Calculated properties

Ba1 Cu2 P2 [P4/nmm], -1.5% isotropic strain within the (001) plane by r²SCAN => strain normal to the (001) plane 1.538 %
chalcopyrite CuBSe2, -4.5% isotropic strain within the (001) plane by HSE => strain normal to the (001) plane 4.727 %